Simulation summary

formula; case; functional; remark; Co 2p3/2 core-level binding energy relative to E_F (calibrated against one experimental peak) [eV]
bare Co(0001); "surface Co atom (bonded to 9 Co, and to Cl and Zr of the adsorbate; 0.1 Å above the adsorbate-free surface's top heavy atom; one of 2 alike) beside intact adsorbed ZrCl4, coverage 1.19 per nm²"; RPBE ΔSCF on r2SCAN+rVV10 geometries; "its lab check passed, but had no case like this; its calibration, in a metal, may not carry over; about the mean of a spin-split line"; 778.12